{"compound": "lithium zirconium nitride", "space_group": "No. 164", "system": "uniaxial strain ∥ [11-20]: +3%, transverse dimensions constant", "method": "PET-OMat-S+D3(BJ) (machine-learned potential)", "energy relative to the unstrained cell [meV/atom]": 9.880, "uniaxial stress, positive in tension [GPa]": 10.39}
{"compound": "scandium indium nitride Sc2InN3", "space_group": "No. 12", "system": "-2.4% (001) biaxial strain", "method": "SevenNet-0 (machine-learned potential)", "energy relative to the unstrained cell [meV/atom]": 15.42, "mean in-plane stress, positive in tension [GPa]": -9.104}
{"compound": "Al8AsP3Sb4", "space_group": "No. 160", "system": "+2% axial strain in the [11-20] direction", "method": "PBE", "remark": "doubtful: it includes the strain energy of another functional's geometry", "energy relative to the unstrained cell [meV/atom]": -0.690}
{"compound": "aluminum ruthenium iron oxide Al2RuFeO6", "space_group": "No. 146", "system": "+1.5% (0001) biaxial strain", "method": "PET-OMat-S (machine-learned potential)", "energy relative to the unstrained cell [meV/atom]": 5.186, "mean in-plane stress, positive in tension [GPa]": 5.532}
{"compound": "hexagonal rubidium antimonide", "space_group": "No. 194", "system": "uniaxial strain ∥ [1-100]: -4.5%, transverse dimensions constant", "method": "PBEsol", "energy relative to the unstrained cell [meV/atom]": 7.155, "uniaxial stress, positive in tension [GPa]": -1.117}
{"compound": "ordered InSe0.5S0.5", "system": "nanosheet, uniaxial strain of +4% in the sheet plane, transverse to the shortest primitive vector, no Poisson relaxation", "method": "MACE-MPA-0 (machine-learned potential)", "energy relative to the unstrained cell [meV/atom]": 9.604, "uniaxial stress, positive in tension [N/m]": 2.118}
{"compound": "indium(III) nitride", "system": "-3% (10-10) biaxial strain", "method": "PET-OMat-S (machine-learned potential)", "energy relative to the unstrained cell [meV/atom]": 19.18, "mean in-plane stress, positive in tension [GPa]": -6.415}
{"compound": "TaW6 intermetallic", "space_group": "No. 12", "system": "-1.2% (001) biaxial strain", "method": "EAM (force field)", "energy relative to the unstrained cell [meV/atom]": 7.485, "mean in-plane stress, positive in tension [GPa]": -6.272}
{"compound": "Pt4Ni2CuAgAl8", "space_group": "Imm2", "system": "+3% biaxial strain in the (001) plane", "method": "PBE", "remark": "doubtful", "energy relative to the unstrained cell [meV/atom]": 9.566}
{"compound": "copper gallium aluminum oxide Cu2GaAlO4", "space_group": "No. 164", "system": "+0.5% axial strain in the [11-20] direction", "method": "SevenNet-0 (machine-learned potential)", "energy relative to the unstrained cell [meV/atom]": 0.164, "uniaxial stress, positive in tension [GPa]": 0.966}
{"compound": "Ba3Al2TiO8", "space_group": "Cm", "system": "-0.5% biaxial strain in the (001) plane", "method": "MACE-MPA-0 (machine-learned potential)", "energy relative to the unstrained cell [meV/atom]": 0.287, "mean in-plane stress, positive in tension [GPa]": -0.586}
{"compound": "In3P2As", "space_group": "No. 25", "system": "-2% (001) biaxial strain", "method": "PET-OMat-S+D3(BJ) (machine-learned potential)", "energy relative to the unstrained cell [meV/atom]": 5.293, "mean in-plane stress, positive in tension [GPa]": -1.637}
{"compound": "Mo4SSe6Te", "space_group": "Pm", "system": "+4.5% uniaxial strain along [010], other dimensions held", "method": "SevenNet-l3i5+D3(BJ) (machine-learned potential)", "energy relative to the unstrained cell [meV/atom]": 15.87, "uniaxial stress, positive in tension [GPa]": 5.387}
{"compound": "SbNbC2", "system": "sheet, -2.4% uniaxial strain in its plane, at right angles to a shortest lattice vector", "method": "SevenNet-0 (machine-learned potential)", "energy relative to the unstrained cell [meV/atom]": 3.033, "uniaxial stress, positive in tension [N/m]": -1.527}
{"compound": "WReS3Se", "system": "sheet, -3% uniaxial strain in its plane, at right angles to a shortest lattice vector", "method": "MACE-MPA-0 (machine-learned potential)", "energy relative to the unstrained cell [meV/atom]": 8.335, "uniaxial stress, positive in tension [N/m]": -2.845}
{"compound": "AuCu3Sn4", "space_group": "P2/m", "system": "+3% uniaxial strain along [100], other dimensions held", "method": "SevenNet-l3i5 (machine-learned potential)", "energy relative to the unstrained cell [meV/atom]": 6.161, "uniaxial stress, positive in tension [GPa]": 3.080}
{"compound": "SRO", "space_group": "No. 74", "system": "shear strain of +4.5% between the [010] and [100] directions", "method": "PET-OMat-S (machine-learned potential)", "energy relative to the unstrained cell [meV/atom]": 1.131, "shear stress [GPa]": 1.148}
{"compound": "GeBi4Te7", "space_group": "No. 164", "system": "shear strain of +6.75% between the [11-20] and [1-100] directions", "method": "rev-vdW-DF2", "energy relative to the unstrained cell [meV/atom]": 13.36, "shear stress [GPa]": 1.886}
{"compound": "tantalum titanium silicide TaTi3Si4", "space_group": "No. 47", "system": "+2.4% (100) biaxial strain", "method": "MACE-MPA-0 (machine-learned potential)", "energy relative to the unstrained cell [meV/atom]": 9.287, "mean in-plane stress, positive in tension [GPa]": 4.126}
{"compound": "calcium magnesium iron hydride CaMgFeH6", "space_group": "No. 216", "system": "-0.75% (110) biaxial strain", "method": "SevenNet-0 (machine-learned potential)", "energy relative to the unstrained cell [meV/atom]": -0.806, "mean in-plane stress, positive in tension [GPa]": -0.310}
{"compound": "Ga2Al3PSb4", "space_group": "No. 160", "system": "-1% (0001) biaxial strain", "method": "r2SCAN", "energy relative to the unstrained cell [meV/atom]": 2.406, "mean in-plane stress, positive in tension [GPa]": -1.383}
{"compound": "Ge7Si", "space_group": "P3m1", "system": "-0.75% uniaxial strain along [11-20]", "method": "PBEsol", "energy relative to the unstrained cell [meV/atom]": 0.547, "uniaxial stress, positive in tension [GPa]": -0.997}
{"compound": "cubic lanthanum titanium trioxide", "system": "+2.4% (001) biaxial strain", "method": "WC", "remark": "doubtful", "energy relative to the unstrained cell [meV/atom]": 15.60}
{"compound": "cobalt nickel silicide CoNiSi2", "space_group": "No. 26", "system": "-2.4% biaxial strain in (001), no Poisson relaxation", "method": "GFN1-xTB (tight binding)", "energy relative to the unstrained cell [meV/atom]": 12.19, "mean in-plane stress, positive in tension [GPa]": -6.695}
{"compound": "AlCu", "space_group": "P21/m", "system": "+2% biaxial strain in the (010) plane", "method": "PET-MAD-S 1.6 (machine-learned potential)", "energy relative to the unstrained cell [meV/atom]": 5.509, "mean in-plane stress, positive in tension [GPa]": 3.214}
{"compound": "cubic cesium lead tribromide", "space_group": "No. 221", "system": "uniaxial strain ∥ [110]: +2%, transverse dimensions constant", "method": "PBE", "energy relative to the unstrained cell [meV/atom]": 1.464, "uniaxial stress, positive in tension [GPa]": 0.548}
{"compound": "magnesium zinc oxide Mg5Zn2O7", "space_group": "No. 12", "system": "+1.5% (100) biaxial strain", "method": "PBE", "energy relative to the unstrained cell [meV/atom]": 4.103, "mean in-plane stress, positive in tension [GPa]": 4.639}
{"compound": "barium hafnium oxide Ba2HfO4", "space_group": "No. 139", "system": "-2% axial strain in the [001] direction", "method": "PBE", "energy relative to the unstrained cell [meV/atom]": 3.504, "uniaxial stress, positive in tension [GPa]": -3.280}
{"compound": "Si3C", "space_group": "P3m1", "system": "+2.4% biaxial strain in the (0001) plane", "method": "Tersoff (force field)", "energy relative to the unstrained cell [meV/atom]": 3.728, "mean in-plane stress, positive in tension [GPa]": 3.100}
{"compound": "Sn2GeSi7", "space_group": "Cm", "system": "+1% biaxial strain in the (010) plane", "method": "PBE", "energy relative to the unstrained cell [meV/atom]": 2.277, "mean in-plane stress, positive in tension [GPa]": 1.584}
{"compound": "WMoS4", "space_group": "P-6m2", "system": "-3% biaxial strain in the (0001) plane", "method": "PET-OMat-S+D3(BJ) (machine-learned potential)", "energy relative to the unstrained cell [meV/atom]": 27.81, "mean in-plane stress, positive in tension [GPa]": -8.639}
{"compound": "yttrium scandium aluminum nitride YSc3AlN5", "space_group": "No. 44", "system": "+2.4% biaxial strain in (010), no Poisson relaxation", "method": "r2SCAN", "energy relative to the unstrained cell [meV/atom]": 19.14, "mean in-plane stress, positive in tension [GPa]": 10.72}